Calculated properties

| Formula | Space group | System | Theory | Remark | Result |
|---|---|---|---|---|---|
| Rb2LiRhBr6 | P-3m1 | (11-20) surface, 14.5 Å film | r²SCAN | - | E_vac − E_VBM 6.0 eV |
| Sn₂SSe₃ | P2/m | atomically thin sheet, thickness of 2 layers | vdW-DF-C09 | - | E_vac − E_CBM 5.4 eV |
| NbCoGe | F-43m | W_Nb center, 1 out of 8 | HSE | - | calculated largest spacing between adjacent energy levels near the Fermi level 1.524 eV; calculated energy gap between occupied and unoccupied states 0.000 eV |
| MgLaCoAl₂ | P4/mmm | - | BEEF-vdW | doubtful: the average over energy may be far from the value at the Fermi level itself, and can even change the other way | density of states within about 0.4 eV of the Fermi energy 0.451 states/eV per atom |
| RbAgInCl₆ | C2 | - | HSE | - | calculated band gap 0.0 eV |
| YGaI₄ | C2/m | neutral Y_Ga center, calculated in a cell of 36 atoms | rVV10 | doubtful | total magnetization of the cell 0.259 Bohr magnetons; maximum spin magnetic moment on a single atom 0.057 Bohr magnetons |
| Nb₃N₂ | R-3c | - | HISS | - | density of states within about 0.2 eV of the Fermi energy 0.383 states/eV per atom |
| Mg₂Sc₂Ir₄B(101) | I4/mmm | 4.7 Å thick layer | GGA-PBEsol | - | density of states within about 0.2 eV of the Fermi energy 0.596 states/eV per atom |
| Ti₃WCo₂(101) | P4/mmm | 11.5 Å thick layer | GGA-PBEsol | - | density of states within about 0.2 eV of the Fermi energy 1.097 states/eV per atom |
| Pb₄Sn₄Te₅Se₃ | Cm | - | r2SCAN+rVV10 | - | mean interatomic distance between selenium and its 5 nearest neighbouring atoms 3.099 angstrom; mean interatomic distance between tellurium and its 5 nearest neighbouring atoms 3.161 angstrom |
| Ca₈BiSb₅ | I-4 | Sn_Sb center (site 1 of 2), 1 out of 10 | TASK | - | density of states within about 0.4 eV of the Fermi energy 0.457 states/eV per atom |
| ZrO | C2/m | - | vdW-DF | doubtful: the average over energy may be far from the value at the Fermi level itself, and can even change the other way | density of states within about 0.4 eV of the Fermi energy 0.342 states/eV per atom |